First-principles data

| Crystal | Space group | Functional | Remark | ΔE vs. competing phases [meV per atom] |
|---|---|---|---|---|
| rhombohedral LaBiMgGeO6 | R3 | r2SCAN+U | with spin-orbit coupling | 45 |